First-principles data

compound, functional, remark, valence band offset ΔEv (positive if lower in In2Se3-up) [eV]
1L-In2Se3-up/1L-GaS, r2SCAN+rVV10 with HSE06 band edges, this method failed a lab check: barrier for holes, 0.0340